SrAl2(PO4)2F2 (space group P2_12_12_1) by DFT-r2SCAN => maximum phonon frequency 1186 cm^-1, maximum ωLO(Γ) 1186 cm^-1, centroid of the phonon DOS 495 cm^-1, θD (from mean phonon frequency) 950 K, maximum phonon gap 243 cm^-1, energy of zero-point lattice vibrations 92.1 meV atom⁻¹